Computed values

LaCoSi (P4/nmm); TM; volume: 19.3 A^3/atom
C4H6 (C2/m); AFQMC; cohesive energy E_c: 4.386 eV/atom